Formula & Space group & Functional & Remark & m$_{e}$* [m₀] \\
\hline
RbLiTa$_{2}$O$_{6}$ & Pmm2 & DFT-PBEsol & - & 0.46 \\
Ag$_{4}$TiSe$_{4}$ & I$\bar{4}$2m & DFT-r2SCAN & doubtful & 1.67 \\
YMoN$_{3}$ & Ama2 & M11-L & - & 0.86 \\
Be$_{2}$Mg$_{2}$SeTe$_{3}$ & P$\bar{4}$m2 & vdW-DF3-opt1 & - & 0.31 \\
HgZn2Te3 & C2 & DFT (LDA) & doubtful: the gap is so narrow that the bands may be inverted & 0.20 \\
Al$_{2}$PBi & I$\bar{4}$2d & HLE17 & - & 0.10 \\
Sc$_{2}$In$_{2}$AlN$_{5}$ & R$\bar{3}$m & AM05 & - & 0.43 \\
MgZn$_{3}$Ge$_{2}$O$_{8}$ & Cm & DFT (LDA) & - & 0.24 \\